First-principles data

[LAK on r²SCAN geometries] amorphous mixed oxide of indium, gallium and zinc in the atomic proportions 4:1:1, O atom (bonded to 2 In and 1 Ga; 2.83 Å from the defect) at interstitial H (charge -1; as H on metal; nearest metals In at 1.8 Å, In at 2.1 Å, Zn at 3.0 Å, In at 3.1 Å and In at 3.4 Å) (remark: such values missed their lab check; a learned potential made the glass; usually not the lowest form at this charge): C_Q (e²qQ/h) of ¹⁷O = 3.97 MHz
[transition-state theory on r²SCAN+rVV10] amorphous phase of La2Si2O7, reaction La-O + CH3OH → La-OCH3 + H-O of one molecule with one La-O bond, at one 2.16 Å bond picked for a low transition state and for a low product, with the attacked La bonded to 6 O, and the leaving O to 3 La at angles of 127° and 138° to the bond (remark: not checked against measurements; a learned potential made the glass; other bonds change too; the search is unsure in glasses with a metal; the attacked bond doesn't fully break; the starting state may be no true minimum; no tunnelling or back reaction): log10 of the reaction rate constant k in s⁻¹ at 400 °C, starting from the molecular precursor state beside the bond = 7.2, log10 of the reaction rate constant k in s⁻¹ at 900 °C, starting from the molecular precursor state beside the bond = 9.3
[optB88-vdW//rev-vdW-DF2] the reaction Ni(dmap)2* → Ni(CH3N(CH3)CHCH(CH3)O)(dmap)* + H* on Ni/Si-terminated NiSi(111) precovered with 3.9 CH3 per nm², 1.54 nm² cell, dmap: 1-dimethylamino-2-propoxide (remark: the same calculation in rev-vdW-DF2 missed its lab check on clean surfaces' barriers; the layer rearranges into a higher form than its reference, and a lower one may exist): apparent activation energy relative to the gas-phase reactant = -0.70 eV
[HSE] monoclinic (P21/c) ZrO2 with V on 6.25% of cation sites and N on 3.12% of anion sites, stress-free, one quasi-random Zr30V2O62N2 cell (remark: not checked against measurements): mean high-frequency relative permittivity = 4.64
[r²SCAN+rVV10] one Mo atom on free-standing monolayer h-BN with a four-atom hole (one N and its three neighbours) whose 6 rim atoms each carry one H, where it lands: minimum Mo–H distance = 3.00 Å
[r²SCAN on HSE06 geometries] α-quartz SiO2 [P3221], technetium replacing silicon (Tc_Si), charge -1, spin 2, about C2 symmetry, nucleus: Tc with 4 O at 1.93 to 1.97 Å, part of the defect and with the most spin (remark: not checked against measurements): quadrupole coupling constant C_Q of ⁹⁹Tc = -56.0 MHz
[r²SCAN with half a core hole] a-In-Ga-O (cation ratio In:Ga = 2:1), O atom (neighbours Ga at 1.86 Å (which has 4 O), In at 2.06 Å (6 O), In at 2.09 Å (6 O)), defect-free, quenched sample 7, 1 eV broadening, energy scale calibrated to ZnO's measured peak (remark: not checked against measurements; a learned potential made the glass): O K-edge XANES peak height (absolute cross section, peak 1 of 2) = 0.79 Mb, O K-edge XAS intensity at the top of peak 2 of 2 (as a cross section) = 0.96 Mb
[r²SCAN] amorphous Ga-Zn oxide (Ga:Zn = 1:2), O atom (bonded to 2 Ga and 1 Zn; 3.18 Å from the defect) at interstitial H (charge -1; as a hydroxyl; nearest metals Zn at 2.4 Å, Zn at 2.6 Å, Zn at 2.6 Å, Zn at 2.6 Å and Zn at 2.7 Å) (remark: not checked against measurements; a learned potential made the glass; metals trap two of the electrons, and in HSE06 such forms are almost never as stable as charge +1; includes a lasting rearrangement of the glass; without the cell's charged background, about 0.2 eV higher per unit of positive charge; with the core hole its sign may differ): initial-state O 1s binding energy relative to the average for oxygen in the defect-free film = -0.20 eV, defect-induced initial-state shift in the O 1s binding energy of the same atom = 0.06 eV
[HSE06 (partly with r²SCAN force constants) + T-matrix] diamond cubic Si [Fd-3m], C on Si's site, neutral (remark: not checked against measurements): lowest resonant phonon-scattering frequency, sharp or broad, from the scattering phase shifts = 7.1 THz
[harmonic transition-state theory on optB88-vdW//rev-vdW-DF2] reaction AlH(N(CH3)2)* → Al(N(CH3)2)* + H* on Al/Cu-terminated θ-CuAl2(101) (remark: the same calculation in rev-vdW-DF2 missed its lab check on barriers): log10 of the rate constant of the forward reaction in s⁻¹ at 200 °C = 5.4, log10 of the rate constant of the forward reaction in s⁻¹ at 300 °C = 6.7, log10 of the rate constant of the forward reaction in s⁻¹ at 400 °C = 7.7, lg(k_rev/s⁻¹) at 300 °C, site-normalised, unit coverages = 7.2
[r²SCAN] diffusion of the interstitial O along the coincidence interface of tetragonal MoSi2(110) with TiN(001), matched at 6:12 surface cells, rotated by 1.7°, TiN strained by 2.7% and -3.8% (remark: this method missed its lab check; an idealized interface): migration barrier along [-111] = 0.89 eV, migration barrier in the plane, perpendicular to [-111] = 0.89 eV, lowest-direction migration energy relative to bulk = 0.03 eV, migration barrier in the easiest direction minus the bulk's, plus the segregation energy = -3.47 eV
[PBEsol on r²SCAN+rVV10 geometries] ferroelectric Pca2_1 HfO2(111) film sandwiched between Ru(0001) electrodes under short-circuit conditions, 6 cation planes thick, hcp Ru strained to fit the film, abrupt single-domain model, polarization counted from cubic fluorite, with 1 O removed for each outermost cation at its top interface, at the bottom electrode (remark: the same calculation in r2SCAN+rVV10 missed its lab check; includes any change in the interface's bonding): electron barrier with polarization pointing away from the electrode minus that with it pointing toward the electrode = -0.31 eV
[PBE0-D3(BJ)//ωB97X-D3(BJ)] gas-phase ligand exchange Ir(acac)(cod) + AlCl3 → Ir(cod)Cl + Al(acac)Cl2, acac: acetylacetonate, cod: 1,5-cyclooctadiene (remark: not checked against measurements; a lower saddle may exist): relative enthalpy ΔH of the singlet TS in step 2 of 2 at 298 K (separated reactants as zero) = -134.1 kJ/mol
[ωB97M-V/C-PCM//B3LYP-D4] the aqueous oxidation of the Ge-Si bond of Ge(OH)3-SiH3 (a cluster model of SiGe) by peracetic acid with HF, 3 further explicit waters, etchant at 1 mol/L, its parts already together, multistep oxidation (remark: this method missed its lab check; in ωB97M-V/SMD it lies below a neighboring minimum, so is no barrier from that side): ΔG‡ for H transfer via TS3 measured from the separated reactants at 25 °C = 47.4 kJ/mol, Gibbs free energy of TS6 relative to separated reactants (H transfer, 25 °C) = -24.8 kJ/mol
[ωB97X-D3(BJ)] IrF6 + In(CH3)3 → Ir(CH3)F5 + In(CH3)2F ligand-exchange transition state in the gas phase, quartet path, step 2 of 2: abs(ν_imag) = 222 cm^-1, length of the extra fluorine-indium bond connecting the two reaction partners = 2.25 Å, bond order (Mayer) of the additional F···In bonding interaction between the reactants = 0.22, sum of Hirshfeld charges on the atoms of the first reactant = -0.48 e, sum of atomic spin populations over the first reactant = 2.36
[LAK on r²SCAN geometries] amorphous mixed oxide of indium, gallium and zinc in the atomic proportions 1:3:2, Zn atom (bonded to 4 O at 1.92 to 2.01 Å), defect-free, quenched sample 8 (remark: such values missed their lab check; a learned potential made the glass): nuclear quadrupole coupling constant C_Q of ⁶⁷Zn = 8.2 MHz